r2SCAN+rVV10 predicts that C$_{10}$H$_{8}$O$_{6}$Zn in No. 15 has an incompressibility of 15 GPa.

DFT-r2SCAN gives SrCaZn$_{2}$Si$_{2}$ in No. 164 an incompressibility of 58 GPa.

DFT-r2SCAN gives KAgF3 in Pnma an incompressibility of 50 GPa.

r2SCAN+rVV10 predicts that Sr$_{4}$Se$_{3}$S in No. 166 has an incompressibility of 48 GPa.

r2SCAN+rVV10 gives CsYbI3 in Pnma an incompressibility of 19 GPa.

DFT-r2SCAN gives La$_{2}$RhSi in No. 11 an incompressibility of 70 GPa.

r2SCAN+rVV10 predicts that MgSn3Se4 in R-3m has an incompressibility of 58 GPa.

DFT-r2SCAN predicts that Gd2Zr2O7 in Fd-3m has an incompressibility of 177 GPa. As measured, Gd2Zr2O7 (Fd-3m) has a bulk modulus of 178 GPa (pyrochlore).

r2SCAN+rVV10 gives elemental antimony (Sb) in No. 51 an incompressibility of 32 GPa. Experiment gives Sb (R-3m) a bulk modulus of 38.3 GPa (298 K).

DFT-r2SCAN gives Sc$_{2}$FePt$_{9}$ in No. 123 an incompressibility of 228 GPa.

DFT-r2SCAN predicts that V$_{4}$Mn$_{3}$Ir in No. 47 has an incompressibility of 126 GPa.

DFT-r2SCAN gives Ba$_{3}$SrAu in No. 221 an incompressibility of 16 GPa.

DFT-r2SCAN predicts that Ti5Co6Ni in Immm has an incompressibility of 162 GPa.

DFT-r2SCAN predicts that MgCrRh$_{2}$ in No. 123 has an incompressibility of 155 GPa.

r2SCAN+rVV10 gives La$_{2}$ZnSnBi$_{3}$ in No. 115 an incompressibility of 56 GPa.

DFT-r2SCAN gives Nb$_{5}$Si$_{4}$ in No. 193 an incompressibility of 195 GPa.